compound  space group  system  functional  strain normal to the (0001) plane [%]
ScZnInO$_4$  #160  +1% biaxial strain in the (0001) plane  DFT-PBEsol  -0.873
V$_2$InC  #194  +3% biaxial strain in the (0001) plane  DFT-r2SCAN  -2.600
SnSi$_5$C$_6$  #156  -1.5% biaxial strain in the (0001) plane  DFT-PBE  0.348
Co$_5$Cu  #187  +3% biaxial strain in the (0001) plane  DFT-PBE  -1.787
W$_2$Mo$_2$Se$_7$Te  #156  -1.5% biaxial strain in the (0001) plane  PBE+D3(BJ)  0.620
CoNiO3  R-3  -3% biaxial strain in the (0001) plane  DFT-PBEsol  3.264
AlBN$_2$  #160  -1% biaxial strain in the (0001) plane  DFT-PBE  0.287
Co2Cu  P-3m1  +3% biaxial strain in the (0001) plane  DFT-PBEsol  -1.734
Zn$_3$SeTe$_2$  #156  +2% biaxial strain in the (0001) plane  DFT-r2SCAN  -1.030
NbTaN$_2$  #187  -1% biaxial strain in the (0001) plane  DFT-PBE  0.544
Mo2 Re1 S8 W1  P3m1, no. 156  -2% isotropic strain within the (0001) plane  PBE+D3(BJ)  1.186
Ge$_2$Al$_2$Te$_5$  #164  +2.4% biaxial strain in the (0001) plane  rev-vdW-DF2  -2.033